{"compound": "MoS3SeTa", "space_group": "R3m", "system": "tellurium-on-selenium substitution (Te_Se), 1 in 4", "method": "LDA", "remark": "doubtful: it includes the strain energy of another functional's geometry", "substitutional energy [eV]": 0.68}
{"compound": "BaFSe2Y", "space_group": "P4/mmm", "system": "strontium-on-yttrium substitution (Sr_Y), 1 in 8", "method": "PBEsol", "remark": "doubtful", "substitutional energy [eV]": 2.20}
{"compound": "Al2NbNi", "space_group": "P4/mmm", "system": "silicon-on-aluminum substitution (Si_Al), 1 in 16", "method": "PBEsol", "substitutional energy [eV]": 0.06}
{"compound": "Cu3SbSe4", "space_group": "I-42m", "system": "scandium-on-antimony substitution (Sc_Sb), 1 in 4", "method": "r²SCAN+D3(BJ)-ATM", "substitutional energy [eV]": -3.43}
{"compound": "AgAlS4Si", "space_group": "I-4", "system": "gallium-on-aluminum substitution (Ga_Al), 1 in 5", "method": "WC", "remark": "doubtful: it includes the strain energy of another functional's geometry", "substitutional energy [eV]": 0.96}
{"compound": "LaIn2Sn", "space_group": "P4/mmm", "system": "Ba substituting for La, 1 in 8", "method": "r²SCAN+SOC", "substitutional energy [eV]": 1.02}
{"compound": "Cs2AgInCl6", "space_group": "I4/mmm", "system": "Se substituting for Cl, 1 in 18", "method": "PET-OMat-S (machine-learned potential)", "substitutional energy [eV]": 2.74}
{"compound": "Cu2In2PdPtZr2", "space_group": "P-4m2", "system": "nickel-on-copper substitution (Ni_Cu) (site 1 of 2), 1 in 8", "method": "LDA", "remark": "doubtful: it includes the strain energy of another functional's geometry", "substitutional energy [eV]": -0.03}